{"compound": "pristine Mo(110)", "system": "full inhibitor layer of bis(dimethylamino)dimethylsilane (bound by SiMe2(NMe2)2 → SiC6H17N2* + ½ H2), inhibitor coverage 2.0 nm⁻² (molecules), 1.54 nm² cell", "method": "r2SCAN+rVV10", "remark": "the full layer is bonded otherwise than a lone molecule", "⟨d(C–Mo)⟩ for bonds to the surface [Å]": 2.39, "⟨d(N–Mo)⟩ for bonds to the surface [Å]": 2.50, "mean Bader (QTAIM) charge of a molecule's largest adsorbed fragment [e]": -0.74, "inhibitor-induced change in the dipole moment of the cell, relative to the uninhibited surface, positive if its positive end points away from the surface [e Å]": 1.99}